Computed values

formula & symmetry & system & theory & remark & result \\
\hline
Sr2SnO4 & Cmce & Cu substituting for Sn, 1 in 4 & r2SCAN & - & substitution energy 5.14 eV \\
Y5Co2Si & Fmmm & - & HSE06 & - & density of states within about 0.4 eV of the Fermi level 0.665 states/eV per atom \\
Mg$_3$Y$_3$Hg$_3$Tl$_2$In & Imm2 & - & LDA & doubtful: it includes the strain energy of another functional's geometry & energy of formation -0.49 eV per atom \\
Na$_3$B$_{20}$ & Cmmm & neutral B vacancy defect (VB) (site 4 of 6), 46-atom supercell & HISS & - & density of states within about 0.4 eV of the Fermi level 0.045 states/eV per atom \\
TaAu$_2$Cu & P4mm & (110) facet, 8.1 Å thick film & r2SCAN & - & surface energy 1.67 J/m² \\
Ta$_7$Mo & P4/mmm & Hf substituting for Mo (HfMo), site fraction 1/4 & HSE06 & - & substitution energy 0.59 eV \\
La$_2$ScAg & P4mm & - & PBEsol & - & density of states within about 0.4 eV of the Fermi level 1.314 states/eV per atom \\
TaRu$_2$RhAl$_2$ & P4mm & neutral Rh-on-Ru antisite defect (RhRu) (site 2 of 4), relative to the pure elements, supercell of 48 atoms & BEEF-vdW & doubtful: it includes the strain energy of another functional's geometry & defect formation energy -0.29 eV \\
Sc$_6$RuIr$_4$ & Immm & - & r2SCAN+SOC & - & volume 17.8 Å³ per atom \\
NaInSi$_2$O$_6$ pyroxene & - & - & HSE06 & - & shortest distance between two atoms 1.589 Å \\
SrPtZn & P$\bar{6}$2m & - & TASK & - & density of states within about 0.2 eV of the Fermi level 0.243 states/eV per atom \\
MgPbS2 & R-3m & (11-20) surface, 3.9 Å film & LDA & - & ionization potential 5.54 eV \\